DFT results

Calculations on In2Te5 [I4/m] ((001) plane strained biaxially by -3%) with r²SCAN yield a lattice parameter a of 8.007 Å, a c lattice constant of 7.492 Å, a crystal density of 6.000 g/cc, a mean distance to the closest neighbouring atom of 2.859 Å, a shortest bond length from In to its first coordination sphere of 2.831 Å and a maximum distance from In to its first-shell neighbors of 2.831 Å.
With GLLB-SC, we obtain for ZrSiC2 [P3m1] (remark: doubtful) a CBM effective mass of 0.32 m_e.
Calculations on Ba4H4At3Cl [I4mm] with r²SCAN yield an average volume per atom of 30.0 Å^3/atom.
Calculations on TiSiC2 [P-4m2] (ε_[001] = -1%, uniaxial) with GGA-PBEsol yield a calculated E_g^dir of 0.267 eV.
Calculations on ZrTiGe [I4/mmm] with vdW-DF-C09 (remark: doubtful: it includes the strain energy of another functional's geometry) yield a ΔE_f of -0.53 eV/atom.
Calculations on CsKMnF2Cl4 [I-4m2] with HSE06 yield a ΔE_f of -1.93 eV/atom.
With HSE06, we obtain for ZnMgCd4Se5Te [Cm] ((001) plane strained biaxially by -3%) a lattice parameter a of 15.54 Å, a lattice constant b of 4.188 Å, a c lattice constant of 10.61 Å, a crystal density of 5.289 g/cc, a mean distance to the closest neighbouring atom of 2.571 Å and a shortest bond length from Se to its first coordination sphere of 2.492 Å.
With HSEsol, we obtain for Mn4FeGe3 [P4/mmm] (remark: doubtful) an average volume per atom of 15.6 Å^3/atom.
With r²SCAN0, we obtain for ZrCaP2O8 [C2/m] a calculated E_g^dir of 6.707 eV.
Calculations on Ti2Ru4NiAl3 [P4mm] with GGA-PBEsol yield a lowest ω_opt(Γ) (< 0 if imaginary) of 72.61 cm^-1, a ρ_ab (phonon-limited, 300 K) of 18.50 μΩ-cm, a 300 K lattice-scattering resistivity along c of 41.89 μΩ-cm, an electron-phonon interaction constant lambda of 0.335 and an electron mean free path (EMFP) at 300 K of 7.969 nm.
Calculations on Rb2BaCd2O4 [C2/m] with LDA yield a ΔE_f of -1.70 eV/atom.
Calculations on ReMoS3Te [P3m1] with r²SCAN+D3(BJ)-ATM yield an average volume per atom of 19.4 Å^3/atom.